Crystal, Symmetry, Method, Shear modulus [GPa], Young's modulus [GPa], Poisson ratio, Density [g/cm³], Hydrostatic bulk modulus [GPa], Universal anisotropy index
CCo2Ge2La2, "C2/m, no. 12", r²SCAN, 48.4, 123, 0.27, 7.12, 87.6, 1.5
CrPt6Sb, "P4/mmm, no. 123", r²SCAN, 53.5, 149, 0.39, 17.7, 219, 0.31